We ran time-dependent LDA on cubic aluminium phosphide and found that its position of the main maximum of −Im(1/ε) in TD-DFT is 16.5 eV.
We ran DFT-r2SCAN on KLuYSbO₆ (space group C2, #5) and found that its calculated minimum direct band gap is 3.72 eV.
We ran DFT-PBEsol on La₂NiSe₂S₂ (space group I4/mmm, #139) and found that its mean atomic volume is 21.4 Å³/atom.
We ran DD-r²SCANH with spin-orbit coupling on BaLa4Si3O13 (space group P-6) and found that its calculated VBM–CBM gap is 7.64 eV.
We ran DFT-r2SCAN on MgCo2O4 (space group Imma) and found that its density is 5.06 g/cm^3, its energy above the convex hull of competing phases is 98 meV atom⁻¹ and its cohesive energy (E_coh) is 4.96 eV atom⁻¹.
We ran PBEsol, with the gap widened to HSE06's on r-BN (space group R3m) (carriers: holes) and found that its electronic dielectric constant with a scissor shift to the HSE06 band gap is 3.6 and its total (electronic + ionic) dielectric constant with the gap shifted to that of HSE06 is 4.8.
When PdPt₃In₄ (space group R3, #146) is calculated with r²SCAN+rVV10, the shear modulus is 39 GPa and the E-modulus is 109 GPa.
We ran r²SCAN+rVV10 on the (0001) surface plane of bismuth telluride iodide (space group R3̄m, #166) and found that its valence band maximum below the vacuum level is 5.84 eV.
When Bi2SnTe4 (space group R-3m) is calculated with r²SCAN+rVV10, the lowest optical phonon frequency is 30 1/cm and the ω_max(Γ) with LO–TO splitting is 143 1/cm.
When Ca₃SbO (space group Pm3̄m, #221) is calculated with DFT-r2SCAN, the formation energy per atom is -1.80 eV atom⁻¹.
When NaCl-type yttrium monosulfide (spin-orbit: if heavy) is calculated with DFT-r2SCAN, the Allen-Dynes logarithmic average frequency ω_ln (r2SCAN, any SOC correction included) is 14.6 meV, the London magnetic penetration depth of the defect-free crystal (r2SCAN plus any SOC correction) is 37 nm, the coherence length ξ of the defect-free superconductor from r2SCAN, with any correction for spin-orbit interaction is 164 nm, the superconducting gap variation across the Fermi surface (r2SCAN, SOC-corrected where applicable) is 62 % and the λ_ep⟨(ħω)²⟩ in r²SCAN, including any correction for spin–orbit coupling is 235 meV².
When GaO (space group Amm2) is calculated with DFT-r2SCAN, the density is 4.20 g/cm^3 and the cohesive energy (E_coh) is 4.52 eV atom⁻¹.
We ran Boltzmann equation in the hybrid HSE06, with Al's mass set to 69.7 on ordered Ga₀.₅Al₀.₅P (space group P4̄m2, #115) (temperature: 300, mass of: Al, mass: 69.7) and found that its orientationally averaged κ_ph at room temperature from the BTE with HSE06 force constants and an artificial mass for one element is 110.71 W/(m K), its lattice thermal conductivity along the most conductive direction at room temperature from the Boltzmann transport equation (HSE06, atomic mass of one element changed) is 111.24 W/(m K), its smallest eigenvalue of κ_lat (HSE06, phonon BTE, T = 300 K, one element's mass altered) is 109.64 W/(m K), its lattice thermal conductivity anisotropy ratio κ_max/κ_min at room temperature (BTE, HSE06, one element's mass changed) is 1.01, its HSE06-BTE mean phonon thermal conductivity κ_ph at room temperature with no isotope disorder and the mass of one element substituted is 116.95 W/(m K) and its HSE06-BTE average phonon linewidth normalized by frequency at room temperature with mass substitution on one element is 0.60 %.
When Li₆ScGaN₄ (space group I2₁3, #199) is calculated with DFT-r2SCAN, the shear modulus is 76 GPa and the E-modulus is 184 GPa.
We ran DFT-HSE06 on Y₃C₂Cl (space group P3̄m1, #164) and found that its mean atomic volume is 18.8 Å³/atom.
When CaSnTe₂ (space group P4/mmm, #123) is calculated with DFT-HSE06, the calculated minimum direct band gap is 0.50 eV and the calculated electronic band gap E_g with SOC included is 0.25 eV.